First-principles data

compound & system & theory & E_vac − E_VBM [eV] \\
\hline
Pb2Bi2S5 & free-standing 2D crystal, bilayer, 180° twist, S on top of S & LDA & 6.37 \\
Sb2SSe2 & free-standing 2D crystal, 2L, θ = 180°, Se atop S & optB88-vdW & 5.55 \\
SrH2S2 & free-standing 2D crystal, 2L, θ = 180°, H atop S & rVV10 & 5.33 \\
Sc2Se3 (scandium(III) selenide) & free-standing 2D crystal & r2SCAN+D3(BJ) & 6.67 \\
CdBr2 (cadmium bromide) & free-standing 2D crystal, bilayer, parallel stacking, Br over Br & HSE06@PBE & 7.97 \\
LuOBr (lutetium oxybromide) & free-standing 2D crystal & HISS+SOC & 8.23 \\
GeP (germanium phosphide) & free-standing 2D crystal, bilayer, parallel stacking, P above subsurface P & rVV10 & 5.19 \\
SnAt2 & free-standing 2D crystal, 2L, θ = 180°, At atop Sn & LDA & 5.47 \\